{"formula": "Ti2PBr", "sg": "P-6m2", "case": "-1% biaxial strain in the (0001) plane", "xc": "PET-OMAD-S (machine-learned potential)", "volume per atom [Å^3/atom]": 16.1}
{"formula": "TiWAl", "sg": "P-6m2", "case": "under an applied pressure of 2.5 GPa", "xc": "DFT (r2SCAN)", "volume per atom [Å^3/atom]": 15.6}